Calculations on the reaction [C2H4S2]H* + MoO2Cl2 → [C2H4S2]MoO2Cl* + HCl at a full inhibitor layer of 1,2-ethanedithiol (bound by ethanedithiol → C2H5S2* + ½ H2; 3.4 per nm²) on bare TiN(100) surface (1.78 nm² cell) with optB88-vdW//r²SCAN+rVV10 (remark: not checked against measurements; the reference layer relaxed to a lower form) yield an energy of the separated products relative to the separated reactants of -0.30 eV.

Calculations on the reaction Ru(EtCp)2 → Ru(EtCp)* + EtCp* (Ru(EtCp)2 = bis(ethylcyclopentadienyl)ruthenium) on bare noncrystalline HfO2 (1.19 nm² cell) with HSE06-D3(BJ)//r²SCAN+rVV10 (remark: not checked against measurements; one patch of a glass that a learned potential made) yield an energy of the adsorbed products relative to the separated reactants, with surface annealing of -1.09 eV.

With ωB97M-V//r²SCAN+rVV10, we obtain for the reaction Mo(CO)6 → Mo(CO)5* + CO on Si(100)-(2×1) surface with one NH2 and one H per dimer and all NH2 groups aligned on one side of the row (1.18 nm² cell) (remark: not checked against measurements) a final-state energy with products adsorbed, relative to reactants at infinite separation of 0.01 eV, an energy of the separated products relative to the separated reactants of 0.16 eV and a desorption energy of the gaseous by-product of 0.16 eV.

With optB88-vdW//r²SCAN+rVV10, we obtain for the reaction O-[C3H9Si]* + Co(iPr-amd)2 → O-Co(iPr-amd)* + [C3H9Si]iPr-amd (Co(iPr-amd)2 = bis(N,N'-diisopropylacetamidinato)cobalt) at a full inhibitor layer of (dimethylamino)trimethylsilane (bound by SiMe3(NMe2) + H* → SiC3H9* + C2H7N; 2.8 per nm²), less one molecule per cell, on amorphous SiO2 with 4.1×10¹⁴ OH/cm² (1.45 nm² cell) (remark: not checked against measurements; one patch of a glass that a learned potential made; the slab has a lower form) a final-state energy with products adsorbed, relative to reactants at infinite separation of 1.49 eV.

Calculations on the reaction O-H* + Zr(NMe2)4 → O-Zr(NMe2)3* + HNMe2 (Zr(NMe2)4 = tetrakis(dimethylamido)zirconium) at a full inhibitor layer of butanethiol (bound by BuSH + OH* → C4H9S* + H2O; 3.0 per nm²) on hydroxylated m-ZrO2(-111) with 4.5 × 10¹⁴ bridging OH/cm² (1.33 nm² cell) with r²SCAN+rVV10 (remark: not checked against measurements; other bonds change too) yield a final-state energy with products adsorbed, relative to reactants at infinite separation of -1.11 eV and an energy of the separated products relative to the separated reactants of -1.47 eV.

With optB88-vdW//r²SCAN+rVV10, we obtain for the reaction [O]* + MoOF4 → F* + [O]MoOF3* at a full inhibitor layer of acetic acid (bound by AcOH → C2H3O* + O* + ½ H2; 3.9 per nm²) on clean Mo(110) (1.54 nm² cell) (remark: not checked against measurements; what leaves is a radical) an energy of the separated products relative to the separated reactants of 3.80 eV.

With optB88-vdW//r²SCAN+rVV10, we obtain for the reaction [C4H9S]* + HfCl4 → Cl* + [C4H9S]HfCl3* at a full inhibitor layer of butanethiol (bound by BuSH → C4H9S* + ½ H2; 6.1 per nm²), less one molecule per cell, on clean W(110) (1.48 nm² cell) (remark: not checked against measurements; the reference layer relaxed to a lower form) a final-state energy with products adsorbed, relative to reactants at infinite separation of -0.96 eV and an energy of the separated products relative to the separated reactants of 1.65 eV.

Calculations on the reaction Ru(EtCp)2 → Ru(EtCp)* + EtCp* (Ru(EtCp)2 = bis(ethylcyclopentadienyl)ruthenium) on clean Ir(111) (1.02 nm² cell) with optB88-vdW//r²SCAN+rVV10 (remark: not checked against measurements) yield an energy of the adsorbed products relative to the separated reactants, with surface annealing of -2.93 eV.

Calculations on the reaction Ru(dmbd)(CO)3 → RuC9H10O3* (in which its C bonds to the surface's N; Ru(dmbd)(CO)3 = tricarbonyl(2,3-dimethylbutadiene)ruthenium) on clean c-TaN(100), distorted (1.54 nm² cell) with optB88-vdW//r²SCAN+rVV10 (remark: not checked against measurements; a structure isn't fully relaxed; its electronic state is in doubt; the ideal slab's distortion is peculiar to this cell) yield a final-state energy with products adsorbed, relative to reactants at infinite separation of -2.48 eV.

With optB88-vdW//r²SCAN+rVV10, we obtain for the reaction C6H11O* + H2O → C6H12O + OH* at a full inhibitor layer of 3-hexyne (bound by hexyne + H* → C6H11*; 2.8 per nm²) on wurtzite CoO(0001) with 5.7 bridging OH per nm² (a model of native cobalt oxide) (1.40 nm² cell) (remark: r2SCAN+rVV10 missed its lab check on layers' densities and losses; this method nearly closes the oxide's gap) a final-state energy with products adsorbed, relative to reactants at infinite separation of 0.11 eV, an energy of the separated products relative to the separated reactants of 0.94 eV and a desorption energy of the gaseous by-product of 0.83 eV.

With HSE06-D3(BJ)//r²SCAN+rVV10, we obtain for the reaction MoH(C5H5)2* + H2 → MoH2(C5H5)* + CpH on β-Si3N4(0001) with 6.0 OH and 6.0 NH per nm², carrying the product of O-H* + MoCp2H2 → O-MoH(C5H5)2* + H2 (1.50 nm² cell) (remark: not checked against measurements; the gaseous product is hardly bound there; the slab has a lower form) a final-state energy with products adsorbed, relative to reactants at infinite separation of 2.19 eV.

Calculations on the reaction Ru(tmm)(CO)3 → Ru(tmm)(CO)2* + CO (Ru(tmm)(CO)3 = tricarbonyl(trimethylenemethane)ruthenium) at a full inhibitor layer of ethanol (bound by EtOH + OH* → C2H5O* + H2O; 3.4 per nm²), less one molecule per cell, on amorphous MoO3 surface bearing 4.1 OH groups per square nanometer, a model of the native oxide on Mo metal (1.46 nm² cell) with optB88-vdW//r²SCAN+rVV10 (remark: not checked against measurements; one patch of a glass that a learned potential made) yield a final-state energy with products adsorbed, relative to reactants at infinite separation of 0.29 eV and an energy of the separated products relative to the separated reactants of 0.44 eV.

Calculations on the reaction RuCp2 → Ru(C5H5)* + C5H5* (RuCp2 = bis(cyclopentadienyl)ruthenium) on unpassivated (010)-oriented NiSi (Pnma axes, with b the smallest lattice constant) (1.13 nm² cell) with rev-vdW-DF2//r²SCAN+rVV10 (remark: not checked against measurements; the path was followed in a higher electronic state; the slab has a lower form) yield an energy of the adsorbed products relative to the separated reactants, with surface annealing of -2.43 eV.

With RPBE//r²SCAN+rVV10, we obtain for the reaction C8H18O3P* + H2O → OctPO3H2 + OH* at a full inhibitor layer of octylphosphonic acid (bound by OctPO3H2 → PC8H18O3* + ½ H2; 5.7 per nm²) on clean Ru(0001) (1.57 nm² cell) (remark: r2SCAN+rVV10 missed its lab check on layers' densities and losses; other bonds change too; the gaseous product is hardly bound there) a final-state energy with products adsorbed, relative to reactants at infinite separation of 2.16 eV.

With rev-vdW-DF2//r²SCAN+rVV10, we obtain for the reaction Ge-H* + MoOCl4 → Ge-(MoOCl4·H)* on Si0.5Ge0.5(100) with Si-OH and Ge-H on every dimer, zigzagging between the two sides of the row (1.22 nm² cell) (remark: not checked against measurements; one random arrangement of the alloy) a final-state energy with products adsorbed, relative to reactants at infinite separation of -0.60 eV.

Calculations on the reaction MoCl5 → MoCl4* + Cl* at a full inhibitor layer of FC6H4NH2 (bound by FC6H4NH2 + OH* → C6H5NF* + H2O; 3.6 per nm²), less one molecule per cell, on amorphous Al2O3 with 7.2×10¹⁴ OH/cm² (1.11 nm² cell) with HSE06-D3(BJ)//r²SCAN+rVV10 (remark: not checked against measurements; in the adsorbed product the ligand only bridges to the surface; its electronic state is in doubt; one patch of a glass that a learned potential made; the slab has a lower form) yield a final-state energy with products adsorbed, relative to reactants at infinite separation of -1.85 eV.

With rev-vdW-DF2//r²SCAN+rVV10, we obtain for the reaction [C4H7O2]* + HfCl4 → Cl* + [C4H7O2]HfCl3* at a full inhibitor layer of butanoic acid (bound by nPrCOOH → C4H7O2* + ½ H2; 6.1 per nm²) on clean Cu(111) (1.48 nm² cell) (remark: not checked against measurements) a final-state energy with products adsorbed, relative to reactants at infinite separation of 0.46 eV.

With ωB97M-V//r²SCAN+rVV10, we obtain for the reaction Ru(tmm)(CO)3 → Ru(tmm)(CO)2* + CO (Ru(tmm)(CO)3 = tricarbonyl(trimethylenemethane)ruthenium) on GaN(0001) with a mixed 3:1 OH:H2O termination, one group on every top Ga atom (1.05 nm² cell) (remark: not checked against measurements; the polar slab has an unscreened field; the slab has a lower form) a final-state energy with products adsorbed, relative to reactants at infinite separation of 0.56 eV, an energy of the separated products relative to the separated reactants of 0.70 eV and a desorption energy of the gaseous by-product of 0.14 eV.

Calculations on the reaction O-H* + MoO2Cl2 → O-MoO2Cl* + HCl at a full inhibitor layer of trimethoxy(propyl)silane (bound by Si(nPr)(OMe)3 + H* → SiC5H13O2* + CH4O; 2.0 per nm²) on amorphous WO3 with 4.1 OH per nm² (a model of tungsten's native oxide) (1.46 nm² cell) with rev-vdW-DF2//r²SCAN+rVV10 (remark: not checked against measurements; a product has no bond to the surface, and might desorb; a surface atom is drawn up, over an unknown barrier; one patch of a glass that a learned potential made) yield a final-state energy with products adsorbed, relative to reactants at infinite separation of 0.31 eV.

Calculations on the reaction O-H* + Ru(PhEt)(Et-chd) → O-Ru(PhEt)(Et-chd·H)* (Ru(PhEt)(Et-chd) = (1-ethyl-1,4-cyclohexadiene)(ethylbenzene)ruthenium) on a-Si2N2O (NH2: 1.7 nm⁻², OH: 3.4 nm⁻², NH: 3.4 nm⁻²) (1.18 nm² cell) with rev-vdW-DF2//r²SCAN+rVV10 (remark: not checked against measurements; its edge-sharing tetrahedra may be unusually reactive; one patch of a glass that a learned potential made; the slab has a lower form) yield a final-state energy with products adsorbed, relative to reactants at infinite separation of -0.27 eV.

Calculations on the reaction MoO2Cl2 → MoO2Cl* + Cl* on Co(0001), with a full layer of H in fcc hollows (0.84 nm² cell) with rev-vdW-DF2//r²SCAN+rVV10 (remark: not checked against measurements) yield a final-state energy with products adsorbed, relative to reactants at infinite separation of 0.96 eV.